DFT results

We ran ωB97M-V/SMD//B3LYP-D4 on transition state 2 in the aqueous-phase scission of the Ti-O bond of Ti(OH)₂F-OTi(OH)₃, a cluster model of TiO₂, by intact-O-O H₂O₂ (3 further explicit waters, etchant at 1 mol/L, a path on which the metal first binds the new group; at this point: H transfer) and found that its WBI(Ti–O_leaving) is 1.07.
We ran ωB97M-V/SMD//B3LYP-D4 on the intermediate in the aqueous cleavage of the Ti-O bond of Ti(OH)3-OTi(OH)3 (a cluster model of TiO2) by HBr (3 further explicit waters, etchant at 1 mol/L, its parts already together, a path on which the metal first binds the new group; at this point: with the bond whole and a new group other than water on the metal) and found that its WBI(Ti–O_leaving) is 0.49.
When the transition state in the aqueous cleavage of the Ti-O bond of TiF3-OSi(OH)3 (a cluster model of a silicate of Ti) by acid hydrolysis with H3O⁺ (3 further explicit waters, etchant at 1 mol/L, hydrolysis; at this point: Ti-O breaks) is calculated with ωB97M-V/SMD//B3LYP-D4, the WBI(Ti–O_leaving) is 0.05, the IAO atomic charge at the Ti centre is 1.68 e and the intrinsic atomic orbital (IAO) charge of the departing oxygen is -0.89 e.